Calculated properties

CsLiBaBr₄ in P2₁/m, No. 11 by r2SCAN+rVV10 => n-type DOS effective mass 0.99 m₀, electron effective density of states (Nc) at 300 K 2.5e+19 cm⁻³, energy separation between the two lowest conduction bands 0.55 eV, effective mass of holes 1.3 m₀, valence band DOS mass 3.1 m₀, effective DOS N_v (T = 300 K) 1.4e+20 cm⁻³
Cs₃AtO₄ in Imm2, No. 44 by r2SCAN+rVV10 => n-type DOS effective mass 3.4 m₀, electron effective density of states (Nc) at 300 K 1.6e+20 cm⁻³, energy separation between the two lowest conduction bands 0.39 eV, effective mass of holes 1.4 m₀, valence band DOS mass 7.6 m₀, effective DOS N_v (T = 300 K) 5.3e+20 cm⁻³
thortveitite-type Cu₂As₂O₇ by r2SCAN => n-type DOS effective mass 6.8 m₀, electron effective density of states (Nc) at 300 K 4.4e+20 cm⁻³, gap to the next-higher conduction band in the same spin channel 0.00 eV, effective mass of holes 4.8 m₀, valence band DOS mass 7.6 m₀, effective DOS N_v (T = 300 K) 5.2e+20 cm⁻³
Bi₄V₂O₁₁ in P2₁/c, No. 14 by r2SCAN => n-type DOS effective mass 1.3 m₀, electron effective density of states (Nc) at 300 K 3.5e+19 cm⁻³, energy separation between the two lowest conduction bands 0.14 eV, effective mass of holes 6.8 m₀, valence band DOS mass 12 m₀, effective DOS N_v (T = 300 K) 1e+21 cm⁻³
NdAlO₃ perovskite in R-3c, No. 167 by r2SCAN => n-type DOS effective mass 1.6 m₀, electron effective density of states (Nc) at 300 K 4.9e+19 cm⁻³, energy separation between the two lowest conduction bands 0.00 eV, effective mass of holes 1.9 m₀, valence band DOS mass 5.5 m₀, effective DOS N_v (T = 300 K) 3.3e+20 cm⁻³
BaAg₂SiSe₂S₂ in C2, No. 5 by r2SCAN+rVV10 => n-type DOS effective mass 0.26 m₀, electron effective density of states (Nc) at 300 K 3.4e+18 cm⁻³, energy separation between the two lowest conduction bands 1.42 eV, effective mass of holes 0.42 m₀, valence band DOS mass 0.42 m₀, effective DOS N_v (T = 300 K) 6.9e+18 cm⁻³
RbCe₂Br₆ in C2/c, No. 15 by r2SCAN+U => n-type DOS effective mass 15 m₀, electron effective density of states (Nc) at 300 K 1.4e+21 cm⁻³, gap to the next-higher conduction band in the same spin channel 0.00 eV, energy separation to the opposite-spin conduction band minimum 0.71 eV, valence band DOS mass 15 m₀, effective DOS N_v (T = 300 K) 1.4e+21 cm⁻³
C₁₁H₁₀N₂O₄ in P-1, No. 2 by r2SCAN+rVV10 => n-type DOS effective mass 5.0 m₀, electron effective density of states (Nc) at 300 K 2.8e+20 cm⁻³, energy separation between the two lowest conduction bands 0.01 eV, effective mass of holes 6.2 m₀, valence band DOS mass 5.1 m₀, effective DOS N_v (T = 300 K) 2.9e+20 cm⁻³
RbGaAl₂Cl₈ in R-3, No. 148 by r2SCAN+rVV10 => n-type DOS effective mass 0.73 m₀, electron effective density of states (Nc) at 300 K 1.6e+19 cm⁻³, energy separation between the two lowest conduction bands 0.42 eV, effective mass of holes 6.6 m₀, valence band DOS mass 14 m₀, effective DOS N_v (T = 300 K) 1.3e+21 cm⁻³
Rb₂C₂O₄ in P2₁/c, No. 14 by r2SCAN => n-type DOS effective mass 6.5 m₀, electron effective density of states (Nc) at 300 K 4.1e+20 cm⁻³, energy separation between the two lowest conduction bands 0.00 eV, effective mass of holes 20 m₀, valence band DOS mass 15 m₀, effective DOS N_v (T = 300 K) 1.4e+21 cm⁻³
BaPdO₃ in C2/m, No. 12 by r2SCAN => n-type DOS effective mass 4.9 m₀, electron effective density of states (Nc) at 300 K 2.8e+20 cm⁻³, energy separation between the two lowest conduction bands 0.09 eV, effective mass of holes 3.3 m₀, valence band DOS mass 7.9 m₀, effective DOS N_v (T = 300 K) 5.6e+20 cm⁻³
C₁₈H₁₄N₄S₃ in C2/c, No. 15 by r2SCAN+rVV10 => n-type DOS effective mass 8.3 m₀, electron effective density of states (Nc) at 300 K 6e+20 cm⁻³, energy separation between the two lowest conduction bands 0.00 eV, effective mass of holes 2.8 m₀, valence band DOS mass 4.9 m₀, effective DOS N_v (T = 300 K) 2.7e+20 cm⁻³